First-principles data

r2SCAN on HSE06 geometries predicts that Sc on Al's site next to interstitial N in wurtzite AlN in P63mc (charge +2, spin 1/2, about Cs symmetry, nucleus: Al with 4 N at 1.85 to 1.95 Å, 4.49 Å from the atom with the most spin, mean of 2 alike) (remark: the isotropic part lacks core polarization) has an isotropic ²⁷Al hyperfine coupling a of 2.87 MHz and an axial ²⁷Al hyperfine coupling b (A∥ = a + 2b) of 0.54 MHz.
HSE06 predicts that sulfur on the oxygen site adjacent to aluminum on the hafnium site in monoclinic HfO2 (charge 0, spin 1/2, on the O site with 3 Hf at a mean 2.08 Å, about C1 symmetry, nucleus: Al with 4 O at 1.76 to 2.09 Å and 1 S at 2.25 Å, part of the defect, 2.25 Å from the atom with the most spin) (remark: this charge is never the stable one; the isotropic part lacks core polarization) has an isotropic ²⁷Al hyperfine coupling a of -7.73 MHz and an axial ²⁷Al hyperfine coupling b (A∥ = a + 2b) of 0.87 MHz.
HSE06 predicts that Al on Zr's site next to W on Hf's site in HfZrO4 in Pc (polar orthorhombic phase, Hf and Zr in alternate (001) planes, charge 0, spin 1/2, about C1 symmetry, nucleus: Al with 5 O at 1.81 to 2.06 Å, part of the defect, 3.86 Å from the atom with the most spin) (remark: the isotropic part lacks core polarization) has an isotropic ²⁷Al hyperfine coupling a of 0.20 MHz and an axial ²⁷Al hyperfine coupling b (A∥ = a + 2b) of 0.34 MHz.
r2SCAN on HSE06 geometries gives aluminum on the germanium site adjacent to aluminum on the germanium site in rutile GeO2 in P42/mnm, no. 136 (charge 0, spin 1, about Cs symmetry, nucleus: Al with 6 O at 1.82 to 1.98 Å, part of the defect, 1.98 Å from the atom with the most spin) (remark: the isotropic part lacks core polarization) an isotropic ²⁷Al hyperfine coupling a of -12.6 MHz and an axial ²⁷Al hyperfine coupling b (A∥ = a + 2b) of -0.30 MHz.
r2SCAN on HSE06 geometries predicts that silicon on the aluminum site adjacent to hafnium on the aluminum site in α-Al2O3 in R-3c, no. 167 (charge +1, spin 1/2, about C3 symmetry, nucleus: Al with 6 O at 1.83 to 2.05 Å, 3.37 Å from the atom with the most spin, mean of 3 alike) (remark: this charge is never the stable one; the isotropic part lacks core polarization) has an isotropic ²⁷Al hyperfine coupling a of 3.95 MHz and an axial ²⁷Al hyperfine coupling b (A∥ = a + 2b) of 0.49 MHz.
r2SCAN on HSE06 geometries gives magnesium on the silicon site adjacent to aluminum on the silicon site in β-Si3N4 (charge 0, spin 1/2, about C1 symmetry, nucleus: Al with 4 N at 1.79 to 1.96 Å, part of the defect, 4.65 Å from the atom with the most spin) (remark: the isotropic part lacks core polarization) an isotropic ²⁷Al hyperfine coupling a of -1.38 MHz and an axial ²⁷Al hyperfine coupling b (A∥ = a + 2b) of 0.15 MHz.
r2SCAN on HSE06 geometries predicts that Al on C's site next to interstitial C in C in Fd-3m (charge 0, spin 1/2, about C1 symmetry, nucleus: Al with 5 C at 1.79 to 2.24 Å, part of the defect, 4.11 Å from the atom with the most spin) (remark: the isotropic part lacks core polarization) has an isotropic ²⁷Al hyperfine coupling a of 1.60 MHz and an axial ²⁷Al hyperfine coupling b (A∥ = a + 2b) of 1.21 MHz.
HSE06 predicts that Al on Si's site next to B on Si's site in 4H-SiC in P63mc (4H polytype, charge -1, spin 1/2, on the hexagonal site of Si and the quasi-cubic site of Si, about Cs symmetry, nucleus: Al with 4 C at 1.97 to 2.02 Å, part of the defect, 3.13 Å from the atom with the most spin) (remark: the isotropic part lacks core polarization) has an isotropic ²⁷Al hyperfine coupling a of 2.86 MHz and an axial ²⁷Al hyperfine coupling b (A∥ = a + 2b) of 1.74 MHz.
DD-PBE0 on HSE06 geometries gives calcium on the yttrium site adjacent to aluminum on the yttrium site in cubic Y2O3 in Ia-3, no. 206 (charge 0, spin 1/2, on the Y site with 6 O at a mean 2.28 Å and the Y site with 6 O at a mean 2.28 Å, about C1 symmetry, nucleus: Al with 4 O at 1.83 to 1.88 Å, part of the defect, 2.86 Å from the atom with the most spin) (remark: a lower, rearranged state exists; the isotropic part lacks core polarization) an isotropic ²⁷Al hyperfine coupling a of -6.42 MHz and an axial ²⁷Al hyperfine coupling b (A∥ = a + 2b) of 0.38 MHz.